Computed values

With HSE06 on r2SCAN geometries, we obtain for a Ga atom (bonded to 5 O; 2.83 Å from the defect) at interstitial H (charge -1; as H on metal; nearest metals Ga at 1.6 Å, Ga at 1.8 Å, Ga at 2.8 Å, Ga at 2.8 Å and Ga at 3.0 Å) in amorphous Ga2O3 (a-Ga2O3) (remark: such values missed their lab check; a learned potential made the glass; usually not the lowest form at this charge; includes a lasting rearrangement of the glass) a quadrupole interaction constant C_Q of the ⁷¹Ga nucleus of -14.3 MHz.